DFT results

B1 GeC / DFT (PBEsol) / D(E) averaged from about 0.2 eV below to about 0.2 eV above EF 0.421 states/eV per atom / ⟨vF⟩ 7.005 10⁵ m/s / relative energy E_rel (reference: R3m structure) 791.3 meV atom⁻¹
Cu2NI (space group C2) / TPSS / D(E) averaged from about 0.2 eV below to about 0.2 eV above EF 0.677 states/eV per atom / ⟨vF⟩ 3.356 10⁵ m/s
MgB (space group P6_3/mmc) / DFT (PBEsol) / D(E) averaged from about 0.2 eV below to about 0.2 eV above EF 0.246 states/eV per atom / ⟨vF⟩ 10.23 10⁵ m/s
Hf2Zr3Pb (space group P-6m2), on the lattice of Hf2Zr3Ga / DFT-LDA / D(E) averaged from about 0.2 eV below to about 0.2 eV above EF 0.734 states/eV per atom
HfTi3Si4 (space group Pm), -3% biaxial strain in the (001) plane / MS2 / D(E) averaged from about 0.2 eV below to about 0.2 eV above EF 0.289 states/eV per atom
NbTa2CN2 (space group P3m1) / DFT-LDA / D(E) averaged from about 0.2 eV below to about 0.2 eV above EF 0.407 states/eV per atom
EuGaO3 (space group C2/m), -0.8% uniaxial strain along [100] / DFT (PBEsol) / D(E) averaged from about 0.2 eV below to about 0.2 eV above EF 0.884 states/eV per atom / spin polarisation of the electronic states near the Fermi level 100 % / largest on-site spin moment 5.956 μ_B / energy relative to the unstrained structure 0.334 meV atom⁻¹ / σ_uniaxial (tensile > 0) -0.967 GPa
Cu2AgCo (space group Pmm2), +1.6% uniaxial strain along [001], other dimensions held / DFT (PBEsol) / D(E) averaged from about 0.2 eV below to about 0.2 eV above EF 0.886 states/eV per atom / ⟨vF⟩ 2.940 10⁵ m/s / spin polarisation of the electronic states near the Fermi level -62.61 % / largest on-site spin moment 1.638 μ_B / energy relative to the unstrained structure 1.033 meV atom⁻¹